DFT results

Compound & System & Functional & Remark & Zr 3d5/2 BE shift from the substrate signal [eV] \\
\hline
ZrO₂(001) (monoclinic, clean surface) & surface Zr atom (bonded to 4 O, and to 2 O of the adsorbate; 0.8 Å below the adsorbate-free surface's top heavy atom) beside reacted acetylacetone (enol) (split into C5H7O2 (on Zr) and H (on O)), coverage 0.93 per nm² & HSE06 ΔSCF on r2SCAN+rVV10 geometries & its lab check passed, but had no case like this; the surface is metastable, as it has a lower form; other products may be lower; less sure for a transition metal in a compound & -0.03 \\